With DFT (LDA), we obtain for HfN (P63mc) a near-Fermi-level density of states (DOS, window half-width ≈ 0.2 eV) of 0.641 states/eV per atom, an average Fermi velocity of 4.415 10⁵ m/s and a total energy with respect to the NaCl-type structure of 564.5 meV per atom.

Calculations on LiRhPtBi (F-43m) with DFT (PBE) yield a near-Fermi-level density of states (DOS, window half-width ≈ 0.2 eV) of 0.897 states/eV per atom and an average Fermi velocity of 2.687 10⁵ m/s.

Calculations on tetragonal LaC2 (I4/mmm) (at 8 GPa) with DFT (PBE) yield a near-Fermi-level density of states (DOS, window half-width ≈ 0.2 eV) of 0.320 states/eV per atom, an average Fermi velocity of 7.559 10⁵ m/s, a directionally averaged bare plasma frequency of 5.936 eV, a ħω_p,ab of 5.495 eV, a c-axis unscreened plasma energy of 6.731 eV and an orientation-averaged ρλ product of 11.87 10⁻¹⁶ Ω m².

Calculations on Li2BiVO6 (P4/m, no. 83) with LAK (remark: doubtful) yield a near-Fermi-level density of states (DOS, window half-width ≈ 0.2 eV) of 0.059 states/eV per atom.

Calculations on ScZn2Ge (P4/mmm, no. 123) with DFT (PBEsol) yield a near-Fermi-level density of states (DOS, window half-width ≈ 0.2 eV) of 0.276 states/eV per atom and an average Fermi velocity of 8.571 10⁵ m/s.

Calculations on MnFeRuNi5 (Pmm2, no. 25) with BLYP yield a near-Fermi-level density of states (DOS, window half-width ≈ 0.2 eV) of 1.077 states/eV per atom, a spin polarisation in the vicinity of the Fermi level of -3.62 % and a largest local spin magnetic moment μ_spin of 2.775 μ_B.

With DFT (PBE), we obtain for InGaAsBi (Pmm2, no. 25) (remark: doubtful) a near-Fermi-level density of states (DOS, window half-width ≈ 0.2 eV) of 0.068 states/eV per atom.

With DFT (r2SCAN), we obtain for NbSiC2 (P3m1) (+2% biaxial strain in the (0001) plane, other dimensions held) a near-Fermi-level density of states (DOS, window half-width ≈ 0.2 eV) of 0.301 states/eV per atom, an E_strain of 13.37 meV per atom and a mean in-plane normal stress in the tension-positive convention of 8.572 GPa.

With DFT (PBEsol), we obtain for HfMoCo4 (F-43m, no. 216) (on the lattice of TiMoCo4) a near-Fermi-level density of states (DOS, window half-width ≈ 0.2 eV) of 1.505 states/eV per atom.

Calculations on MnFePt6 (P4/mmm) (+1.6% biaxial strain in the (100) plane, other dimensions held) with DFT (PBEsol) yield a near-Fermi-level density of states (DOS, window half-width ≈ 0.2 eV) of 0.851 states/eV per atom, a spin polarisation in the vicinity of the Fermi level of 0.90 %, a largest local spin magnetic moment μ_spin of 3.794 μ_B, an E_strain of 11.92 meV per atom and a mean in-plane normal stress in the tension-positive convention of 8.088 GPa.

With DFT (PBEsol), we obtain for As4O4SeTe (C2/m) a near-Fermi-level density of states (DOS, window half-width ≈ 0.2 eV) of 0.027 states/eV per atom.

Calculations on 211 MAX phase Zr2AlC with DFT (r2SCAN) yield a near-Fermi-level density of states (DOS, window half-width ≈ 0.2 eV) of 0.295 states/eV per atom.

Calculations on CaPdH3 (Pm-3m, no. 221) (on the lattice of CaNiH3) with DFT (r2SCAN) (remark: doubtful) yield a near-Fermi-level density of states (DOS, window half-width ≈ 0.2 eV) of 0.119 states/eV per atom.

With AM05, we obtain for ZrTaNb2N4 (P-6m2, no. 187) (+1.5% uniaxial strain along [0001]) a near-Fermi-level density of states (DOS, window half-width ≈ 0.2 eV) of 0.222 states/eV per atom.

Calculations on Zr5C2N3 (R-3m, no. 166) (on the lattice of Ti5C2N3) with DFT (PBEsol) (remark: doubtful) yield a near-Fermi-level density of states (DOS, window half-width ≈ 0.2 eV) of 0.206 states/eV per atom.

With revTPSS, we obtain for ZrMoN2 (P-3m1, no. 164) (remark: doubtful) a near-Fermi-level density of states (DOS, window half-width ≈ 0.2 eV) of 0.306 states/eV per atom.

With DFT (r2SCAN), we obtain for ScNbPS2 (R3m, no. 160) (-1% biaxial strain in the (0001) plane) a near-Fermi-level density of states (DOS, window half-width ≈ 0.2 eV) of 0.412 states/eV per atom.

Calculations on Cs2AgInCl6 (P4/mmm) with DFT (PBEsol) yield a near-Fermi-level density of states (DOS, window half-width ≈ 0.2 eV) of 0.106 states/eV per atom.

With DFT (PBEsol), we obtain for Fe2PtCo (I4/mmm, no. 139) a near-Fermi-level density of states (DOS, window half-width ≈ 0.2 eV) of 1.032 states/eV per atom, an average Fermi velocity of 3.187 10⁵ m/s, a spin polarisation in the vicinity of the Fermi level of -39.45 % and a largest local spin magnetic moment μ_spin of 2.632 μ_B.

Calculations on TiSe2 (P4_2/nmc, no. 137) (on the lattice of ZrSe2) with DFT (PBEsol) (remark: doubtful) yield a near-Fermi-level density of states (DOS, window half-width ≈ 0.2 eV) of 0.310 states/eV per atom.

Calculations on TiW2NbC4 (Pmm2, no. 25) (at 10 GPa) with DFT (r2SCAN) yield a near-Fermi-level density of states (DOS, window half-width ≈ 0.2 eV) of 0.532 states/eV per atom.

With DFT (PBEsol), we obtain for a 2D slab of SbVTe4 (+3% uniaxial strain in its plane, at right angles to a shortest lattice vector) a near-Fermi-level density of states (DOS, window half-width ≈ 0.2 eV) of 0.509 states/eV per atom, a spin polarisation in the vicinity of the Fermi level of 31.95 % and a largest local spin magnetic moment μ_spin of 1.207 μ_B.

With LAK, we obtain for CoFe (Cmmm, no. 65) a near-Fermi-level density of states (DOS, window half-width ≈ 0.2 eV) of 0.436 states/eV per atom, an average Fermi velocity of 6.040 10⁵ m/s, a spin polarisation in the vicinity of the Fermi level of -49.54 % and a largest local spin magnetic moment μ_spin of 2.857 μ_B. Experimentally, CoFe (Pm-3m) has an ordered moment of 2.9 μB (for Fe, ordered alloy, neutron diffraction and magnetometer).

Calculations on PrCu3C2 (P6/mmm, no. 191) with DFT (PBE) (remark: doubtful) yield a near-Fermi-level density of states (DOS, window half-width ≈ 0.2 eV) of 1.477 states/eV per atom.

Calculations on ordered Sn0.25Si0.25Ge0.5 (P3m1, no. 156) with DFT (LDA) yield a near-Fermi-level density of states (DOS, window half-width ≈ 0.2 eV) of 0.065 states/eV per atom.

Calculations on CoPt2NiAl4 (Pm, no. 6) (on the lattice of CoPt2NiSi4) with DFT (LDA) yield a near-Fermi-level density of states (DOS, window half-width ≈ 0.2 eV) of 0.491 states/eV per atom.

With DFT (PBEsol), we obtain for Cd3Mn2Te5 (R-3m) (+0.75% uniaxial strain along [11-20]) (remark: not the ground state) a near-Fermi-level density of states (DOS, window half-width ≈ 0.2 eV) of 0.411 states/eV per atom, a spin polarisation in the vicinity of the Fermi level of 10.29 %, a largest local spin magnetic moment μ_spin of 4.085 μ_B, an E_strain of 0.274 meV per atom and an axial stress under uniaxial loading (tensile positive) of 0.486 GPa.

Calculations on ordered Ge0.5Si1.5C3 (Cm, no. 8) (-2.4% biaxial strain in the (010) plane) with DFT (PBE) yield a near-Fermi-level density of states (DOS, window half-width ≈ 0.2 eV) of 0.162 states/eV per atom, an E_strain of 9.505 meV per atom and a mean in-plane normal stress in the tension-positive convention of -6.085 GPa.

With DFT (PBEsol), we obtain for NaSn2As2 (R-3m, no. 166) (+1.5% biaxial strain in the (0001) plane) a near-Fermi-level density of states (DOS, window half-width ≈ 0.2 eV) of 0.351 states/eV per atom, an E_strain of 3.573 meV per atom and a mean in-plane normal stress in the tension-positive convention of 1.417 GPa.

With DFT (r2SCAN), we obtain for Ca2TiTaO6 (I4/m) a near-Fermi-level density of states (DOS, window half-width ≈ 0.2 eV) of 0.246 states/eV per atom.

With PW91, we obtain for IrRh2Al (P4/mmm, no. 123) (on the lattice of IrCo2Al) a near-Fermi-level density of states (DOS, window half-width ≈ 0.2 eV) of 0.957 states/eV per atom and an average Fermi velocity of 3.763 10⁵ m/s.

With WC, we obtain for W2MoN3 (P-6m2) a near-Fermi-level density of states (DOS, window half-width ≈ 0.2 eV) of 0.529 states/eV per atom.